DFT results

Within r2SCAN+U, Ac3Al2MoO9 (P-3m1) is found to have an electron effective mass mn* (density of states) of 0.72 mₑ, a 300 K effective density of conduction-band states NC of 1.5e+19 cm^-3, an energy offset of the next same-spin conduction band of 0.00 eV, an effective hole mass of 3.4 mₑ, a hole density-of-states effective mass of 8.8 mₑ and an effective density of states in the valence band at 300 K of 6.5e+20 cm^-3.
Fe38O39 (P-1) was studied in r2SCAN+U, where its electron effective mass mn* (density of states) equals 15 mₑ, its 300 K effective density of conduction-band states NC equals 1.5e+21 cm^-3, its energy offset of the next same-spin conduction band equals 0.00 eV, its hole density-of-states effective mass equals 13 mₑ, its effective density of states in the valence band at 300 K equals 1.1e+21 cm^-3 and its energy separation to the next valence band of the same spin equals 0.26 eV.
LiPr(SO4)2 (P2_1/c) was studied in r²SCAN, where its electron effective mass mn* (density of states) equals 4.6 mₑ, its 300 K effective density of conduction-band states NC equals 2.5e+20 cm^-3, its energy offset of the second conduction band from the first equals 0.00 eV, its effective hole mass equals 9.7 mₑ, its hole density-of-states effective mass equals 6.0 mₑ and its effective density of states in the valence band at 300 K equals 3.7e+20 cm^-3.
Cs2H2P2O7 (C2/c) was studied in r²SCAN, where its electron effective mass mn* (density of states) equals 0.47 mₑ, its 300 K effective density of conduction-band states NC equals 8.2e+18 cm^-3, its energy offset of the second conduction band from the first equals 1.08 eV, its effective hole mass equals 13 mₑ, its hole density-of-states effective mass equals 14 mₑ and its effective density of states in the valence band at 300 K equals 1.3e+21 cm^-3.
Sr3SnTe4 (P4/mmm) was studied in r2SCAN+rVV10, where its electron effective mass mn* (density of states) equals 0.55 mₑ, its 300 K effective density of conduction-band states NC equals 1e+19 cm^-3, its energy offset of the second conduction band from the first equals 0.18 eV, its effective hole mass equals 0.16 mₑ, its hole density-of-states effective mass equals 0.78 mₑ and its effective density of states in the valence band at 300 K equals 1.7e+19 cm^-3.
Fr5RbH6 (C2/m) was studied in r2SCAN+rVV10, where its electron effective mass mn* (density of states) equals 0.87 mₑ, its 300 K effective density of conduction-band states NC equals 2e+19 cm^-3, its energy offset of the second conduction band from the first equals 0.89 eV, its effective hole mass equals 0.70 mₑ, its hole density-of-states effective mass equals 1.4 mₑ and its effective density of states in the valence band at 300 K equals 4.2e+19 cm^-3.
Within r²SCAN, Mg2AlO2(BO3) (Pbam) is found to have an electron effective mass mn* (density of states) of 0.43 mₑ, a 300 K effective density of conduction-band states NC of 7.1e+18 cm^-3, an energy offset of the second conduction band from the first of 0.99 eV, an effective hole mass of 1.8 mₑ, a hole density-of-states effective mass of 3.5 mₑ and an effective density of states in the valence band at 300 K of 1.6e+20 cm^-3.
NaBrF6 (R-3) was studied in r²SCAN, where its electron effective mass mn* (density of states) equals 19 mₑ, its 300 K effective density of conduction-band states NC equals 2e+21 cm^-3, its energy offset of the second conduction band from the first equals 0.01 eV, its effective hole mass equals 24 mₑ, its hole density-of-states effective mass equals 33 mₑ and its effective density of states in the valence band at 300 K equals 4.8e+21 cm^-3.